DFT results

PbSnI4 in P3m1 was studied in rev-vdW-DF2, where its crystallographic density D$_x$ equals 5.57 g/cm³.

Ga$_3$Mo$_2$Ti$_3$H in P6$_3$/mcm was studied in DFT (PBE), where its crystallographic density D$_x$ equals 6.98 g/cm³, its ΔE vs. competing phases equals 22 meV/atom, its cohesive energy equals 4.65 eV/atom and its density of states at the Fermi energy equals 0.87 per eV per atom.